Calculated properties

hexagonal C2 Nb1 Ta1 (P-6m2, hexagonal)
functional: optB88-vdW
D(E) averaged from about 0.2 eV below to about 0.2 eV above EF: 0.845 states/eV per atom
average Fermi velocity: 3.445 10⁵ m/s

tetragonal Co1 Fe2 Pd1 (P4/mmm, tetragonal)
functional: LDA
D(E) averaged from about 0.2 eV below to about 0.2 eV above EF: 0.832 states/eV per atom
average Fermi velocity: 3.029 10⁵ m/s
spin polarization near the Fermi level: -60.92 %
largest on-site spin moment: 2.781 Bohr magnetons

orthorhombic K1 La1 Pt2 Sb2 (Pmm2, orthorhombic), -1.5% biaxial strain in the (001) plane
functional: PBEsol
D(E) averaged from about 0.2 eV below to about 0.2 eV above EF: 0.559 states/eV per atom

tetragonal Pb1 Si1 (I-4m2, tetragonal)
functional: PBEsol
D(E) averaged from about 0.2 eV below to about 0.2 eV above EF: 0.491 states/eV per atom
average Fermi velocity: 11.37 10⁵ m/s

HfTi3N4 (R-3m)
functional: r²SCAN
D(E) averaged from about 0.2 eV below to about 0.2 eV above EF: 0.374 states/eV per atom

tetragonal Co3 Fe2 Pt3 (P-4m2, tetragonal)
functional: RPBE
D(E) averaged from about 0.2 eV below to about 0.2 eV above EF: 0.785 states/eV per atom
spin polarization near the Fermi level: -56.34 %
largest on-site spin moment: 3.007 Bohr magnetons

rhombohedral Ge1 O2 Pd1 (R-3m, rhombohedral), +2.4% biaxial strain in the (0001) plane
functional: r²SCAN
D(E) averaged from about 0.2 eV below to about 0.2 eV above EF: 0.558 states/eV per atom
average Fermi velocity: 2.828 10⁵ m/s

cubic Co1 Ga2 Ru1 (Fm-3m, cubic)
functional: WC
remark: doubtful
D(E) averaged from about 0.2 eV below to about 0.2 eV above EF: 0.404 states/eV per atom

hexagonal Ag1 Sn2 (P6/mmm, hexagonal)
functional: WC
D(E) averaged from about 0.2 eV below to about 0.2 eV above EF: 0.454 states/eV per atom
average Fermi velocity: 9.145 10⁵ m/s

tetragonal Cu2 Mg3 O5 (I4/mmm, tetragonal)
functional: PBEsol
D(E) averaged from about 0.2 eV below to about 0.2 eV above EF: 0.264 states/eV per atom

Ni2InSb (Pmm2), at 4 GPa
functional: PBEsol
D(E) averaged from about 0.2 eV below to about 0.2 eV above EF: 0.398 states/eV per atom
average Fermi velocity: 5.281 10⁵ m/s

W2MoN3 (Immm), on the lattice of Hf2MoN3
functional: PBEsol
D(E) averaged from about 0.2 eV below to about 0.2 eV above EF: 0.851 states/eV per atom

orthorhombic Ge2 Ni2 Pt4 Si1 (Amm2, orthorhombic), -1% biaxial strain in the (001) plane
functional: PBEsol
D(E) averaged from about 0.2 eV below to about 0.2 eV above EF: 0.235 states/eV per atom
elastic strain energy: 2.330 meV/atom
mean in-plane stress σ∥ (positive = tensile): -2.579 GPa

tetragonal Ag1 Zr2 (I4/mmm, tetragonal)
functional: PBEsol
D(E) averaged from about 0.2 eV below to about 0.2 eV above EF: 0.656 states/eV per atom
average Fermi velocity: 4.104 10⁵ m/s

orthorhombic C4 Ir4 Sr1 Y1 (F222, orthorhombic), at 6 GPa
functional: PBEsol
D(E) averaged from about 0.2 eV below to about 0.2 eV above EF: 0.401 states/eV per atom

Mg3Au (P63/mmc), -1.6% biaxial strain in the (0001) plane
functional: PBEsol
D(E) averaged from about 0.2 eV below to about 0.2 eV above EF: 0.289 states/eV per atom
elastic strain energy: 5.243 meV/atom
mean in-plane stress σ∥ (positive = tensile): -2.669 GPa